Calculated properties

Within r2SCAN+rVV10 on rescaled r2SCAN geometries, one O atom captured by the Ti monovacancy in TiSi2 (space group Cmcm) (O coordination: 3 Si, incl. E_f(V_Ti) vs. elemental Ti, O source: H2O, H2 released) (remark: not checked against measurements) is found to have an energy of solution ΔE_sol (ZPE not included) of 3.68 eV and a solution energy including r2SCAN zero-point energy of 3.46 eV.
Pt on N's site in TiAlN2 (space group I41/amd) (an ordered alloy) was studied in RPBE on r2SCAN geometries (remark: not checked against measurements), where its solution energy of Pt relative to bulk Pt and N2 equals 7.18 eV.
Within r2SCAN+rVV10 on r2SCAN geometries, an added zinc atom in amorphous SiO2 of normal density made by bond switching (total charge +2, E_F halfway between the band edges, sample mean over cells with the metal at each cell's lowest-energy site) (remark: not checked against measurements; the glass is a bond-switching model) is found to have a dissolution energy relative to bulk Zn of 2.79 eV and a formation energy with μ_Zn set to the energy of an isolated Zn atom of 1.11 eV.
Platinum at the carbon position in TaC (space group Fm-3m) was studied in r2SCAN meta-GGA (remark: not checked against measurements), where its defect formation energy of dissolved Pt, carbon chemical potential from diamond, Pt from its bulk equals 4.12 eV.
an extra Rh atom in hydrogenated amorphous silicon carbide (SiC:H) with 42% H (total charge +1, E_F halfway between the band edges, sample mean over cells with the metal at each cell's lowest-energy site) was studied in PBEsol on r2SCAN geometries (remark: not checked against measurements; the glass is a bond-switching model), where its dissolution energy relative to bulk Rh equals 1.27 eV and its formation energy with μ_Rh set to the energy of an isolated Rh atom equals -5.41 eV.
Within PBEsol on rescaled r2SCAN geometries, an interstitial fluorine atom in Mo3Al (space group Pm-3n) (most stable configuration, F chemical potential from HF (reactant) and H2 (product)) (remark: not checked against measurements) is found to have an energy of solution ΔE_sol (ZPE not included) of 4.13 eV and a solution energy including r2SCAN zero-point energy of 4.10 eV.
Within RPBE on rescaled r2SCAN geometries, one oxygen atom captured by a single vacancy in Ir (space group Fm-3m) (oxygen uptake from gaseous O2 at a site bordered by 3 Ir, counting the cost of creating the vacancy) (remark: not checked against measurements) is found to have an energy of solution ΔE_sol (ZPE not included) of 2.08 eV and a solution energy including r2SCAN zero-point energy of 2.13 eV.
Nickel at the titanium position in TiB2 (space group P6/mmm) was studied in RPBE on r2SCAN geometries (remark: not checked against measurements; may not be converged with the cell's size), where its dissolution energy of Ni with elemental bulk Ni and Ti as reference states equals 4.37 eV.